{"compound": "underdense amorphous InGaZnO4 of density 5.53 g/cm³", "system": "O atom (of a hydroxyl; neighbours In at 2.18 Å (which has 5 O), In at 2.30 Å (5 O), In at 2.35 Å (6 O); H at 0.977 Å; 0.98 Å from the defect) at interstitial H (charge +1; as a hydroxyl; nearest metals In at 2.6 Å, In at 2.6 Å, In at 2.7 Å, Ga at 2.8 Å and Ga at 2.8 Å)", "method": "DFT (r2SCAN)", "remark": "not checked against measurements; a learned potential made the glass; includes a lasting rearrangement of the glass; without the cell's charged background, about 0.2 eV higher per unit of positive charge; with the core hole its sign may differ", "initial-state O 1s binding-energy shift (relative to its element's mean in the defect-free film) [eV]": 0.94, "initial-state O 1s binding-energy shift (relative to the same atom without the defect) [eV]": 0.98}